Compound	Symmetry	Case	Theory	Remark	Result
PbO	Pbcm	-	r²SCAN+rVV10	-	E_vac − E_CBM (monolayer) 1.92 eV; layer thickness d (between outermost atomic centres) 2.72 Å; centre-to-centre layer separation in the crystal 5.93 Å; shortest interlayer contact 3.82 Å
monoclinic ZrO₂	No. 14	P(O), atomic position 4e: 0.43, 0.17, 0.66	r²SCAN with HSE06 band edges	further charges may be stable	transition level ε(3+/1+) measured from the VBM 2.89 eV; transition level ε(3+/1+) measured down from the CBM 2.32 eV; transition level ε(1+/1-) measured from the VBM 3.38 eV; transition level ε(1+/1-) measured down from the CBM 1.83 eV
AgCuGa₂Se₄	No. 82	Ni(Cu), growth conditions giving the lowest defect formation energy	r²SCAN with HSE06 band edges	-	charge-state +1 formation energy (EF at the VB maximum) -0.17 eV; charge-state 0 formation energy (EF at the VB maximum) 0.44 eV; charge-state -1 formation energy (EF at the VB maximum) 2.09 eV
SrC₂O₂N₂	No. 161	V(N), 18b (0.04, 0.13, 0.38), μi set by the competing phases the host would decompose into	r²SCAN with HSE06 band edges	-	ΔHf (EF = E_VBM + Eg/2) 1.77 eV
ordered Mg₀.₅Cd₀.₅Se	No. 115	F(Se)	r²SCAN+rVV10 with HSE06 band edges	further charges may be stable	transition level ε(1+/1-) measured from the VBM 1.91 eV; transition level ε(1+/1-) measured down from the CBM 0.58 eV
cubic ZnS	-	Hᵢ–Cl(S)	HSE06 hybrid DFT	Cl_S–H_i(+2) is lower with its parts further apart	E_bind for Cl(S) (q = +1) + Hᵢ (q = +1) ⇌ (Cl(S)-Hᵢ) (q = +2) (positive = bound) -0.45 eV
Ca₉CdO₁₀	No. 12	Hᵢ, growth conditions giving the lowest defect formation energy	r²SCAN with HSE06 band edges	-	ΔHf (EF = E_VBM + Eg/2) 1.33 eV
(1 0 0) Sr₅Cd₂Sb₅F surface	No. 63	Sr₅Cd₂Sb₅F-terminated, with Sr₅Cd₂Sb₅F beneath	r²SCAN+rVV10	-	E_surf 0.86 J m⁻²
(011̄2) CaZn(CO₃)₂ surface	No. 148	terminated by a half-occupied layer of O, with C, O, a half-occupied layer of O and CaZn beneath	r2SCAN meta-GGA	-	offset of occupied surface levels above the VB edge 0.26 eV; mean in-plane tensile surface stress 0.5 N/m
tetragonal MgF₂	-	V(F)	HSE06 hybrid DFT	-	zero-phonon line energy E_ZPL for capture of a hole by the defect with charge 0 7.05 eV; relaxation energy for hole capture in charge state 0 2.17 eV; avg. phonon energy (h⁺ capture at q = 0) 52 meV; lower-bound estimate of the Huang–Rhys parameter S for hole trapping in charge state 0 41.8; classical barrier for nonradiative hole capture in charge state 0 2.75 eV; emission maximum assuming radiative hole capture by a center of charge 0 4.88 eV
CuAl2-type Zr₂Ni	-	V(Zr) (q = 0), at the Zr-rich extreme	r2SCAN meta-GGA	ends as Ni on Zr's site beside a vacancy of Ni	defect formation energy 2.42 eV
(1 0 0) YMnAlO₅ surface	No. 55	terminated by 2 O, with Y beneath	r²SCAN+U	-	E_surf 1.57 J m⁻²
ordered In₀.₇₅Al₀.₂₅As	No. 215	As(In), growth conditions giving the lowest defect formation energy	r²SCAN+rVV10 with HSE06 band edges	-	charge-state +2 formation energy (EF at the VB maximum) 0.40 eV; charge-state +1 formation energy (EF at the VB maximum) 0.74 eV; charge-state 0 formation energy (EF at the VB maximum) 1.48 eV; charge-state -1 formation energy (EF at the VB maximum) 3.20 eV
GdSI	No. 59	-	r²SCAN+rVV10	-	exfoliation energy normalised by in-plane area 11.6 meV Å⁻²; E_exf per atom 44 meV/atom; ionization potential (IP) of the isolated layer 7.00 eV
(1 1̄ 0) C₁₂H₂₄Br₂FeN₂₄O₆ surface	No. 2	terminated by H (out of 3 H), with BrO, 2 H (out of 3 H) and H beneath	r²SCAN+rVV10	-	mean in-plane tensile surface stress 0.0 N/m
CuScSb₂S₅	No. 36	Zr(Sc), growth conditions giving the lowest defect formation energy	r²SCAN+rVV10 with HSE06 band edges	-	ΔHf (EF = E_VBM + Eg/2) 0.14 eV
(1 1 0) Ba₆ZrO₈ surface	No. 225	terminated by a half-occupied layer of Ba, with 2 O beneath, from the bulk band edges	r2SCAN meta-GGA	-	CBM depth below vacuum -0.04 eV
Ru2Ge3	Pbcn	(100) surface, ending in half a plane of Ge over Ge and 2 Ru and, on the other side, ending in half a plane of Ge over Ge and Ru	r2SCAN meta-GGA	-	average surface formation energy 1.97 J m⁻²; isotropic part of the mean tensile surface stress 1.6 N/m
Sr₉Cu₂Zn₄O₁₄	No. 12	V(O), Wyckoff site 4i, x = 0.08, y = 0, z = 0.59	DD-RSH-CAM	-	transition level ε(1-/2-) measured from the VBM 4.74 eV; transition level ε(1-/2-) measured down from the CBM 0.05 eV
monoclinic HfO₂	-	Sc(Hf)–La(Hf)	HSE06 hybrid DFT	-	metastable transition level ε(1-/2-) measured from the VBM 1.28 eV; metastable transition level ε(1-/2-) measured down from the CBM 4.41 eV
(0 1 0) MnV₂O₆ surface	No. 15	terminated by 2 O, with MnV₂ beneath, from the bulk band edges	r²SCAN+U	-	CBM depth below vacuum 5.62 eV
CaP₄O₁₁	No. 64	Li(Ca)	r²SCAN with HSE06 band edges	further charges may be stable	free-to-bound emission linewidth at 300 K (electron capture in charge state 0) 0.94 eV
SrTiO₃	-	Moᵢ diffusion, tetragonal, 6+ charge state	RPA+ on HSE06's orbitals	In r2SCAN a form with the displaced host atom further from the guest, or the host further rearranged, lies up to 0.1 eV below the lowest compact form; this method missed its lab check	E_mig for diffusion in three dimensions 3.27 eV
(101̄0) HfRu₃Ga₂ surface	No. 164	terminated by a half-occupied layer of HfRu, with RuGa beneath	r2SCAN meta-GGA	-	mean in-plane tensile surface stress 2.8 N/m
(0 0 1) Cs₂Au₂SnS₄ surface	No. 70	CsAu-terminated, with 2 S beneath	r²SCAN+rVV10	-	mean in-plane tensile surface stress 0.2 N/m
(1 0 1) Cd₂SnAs₄ surface	No. 62	Cd₂As-terminated, with As beneath	r²SCAN+rVV10	-	mean in-plane tensile surface stress 0.2 N/m
Cu₂CdSiSe₃S	No. 8	self-trapped hole (STH)	r2SCAN meta-GGA	no self-trapped carrier was found	EST 0.00 eV
Cs₂BeF₄	No. 14	V(F), site 4e, (x, y, z) = (0.03, 0.66, 0.42), μ limit with the lowest defect E_form	r²SCAN with HSE06 band edges	-	ΔHf (EF = E_VBM + Eg/2) -1.51 eV
Ba4FeRuO8	Cmmm	(010) surface, ending in Ba2O2 over FeRuO4	r²SCAN+U	-	computed E_gap at the surface 1.28 eV
Cd4TeSe3	P-43m	interstitial Se	HSE06 hybrid DFT	-	free-to-bound emission linewidth at 300 K (electron capture in charge state +1) 0.32 eV
tetragonal BaTiO₃	No. 99	Ru(Ba), growth conditions giving the lowest defect formation energy	r²SCAN with HSE06 band edges	further charges may be stable; By its imaginary polar vibration the perfect crystal would distort at 0 K, and these numbers are for the undistorted form	charge-state +4 formation energy (EF at the VB maximum) -3.90 eV; charge-state +3 formation energy (EF at the VB maximum) -2.34 eV; charge-state +2 formation energy (EF at the VB maximum) -1.35 eV; charge-state 0 formation energy (EF at the VB maximum) 2.86 eV; charge-state -1 formation energy (EF at the VB maximum) 5.82 eV; charge-state -2 formation energy (EF at the VB maximum) 8.99 eV
Sc5ZrNi4	P4/mmm	(001) surface, ending in Zr over Sc	r2SCAN meta-GGA	-	E_vac − EF 4.02 eV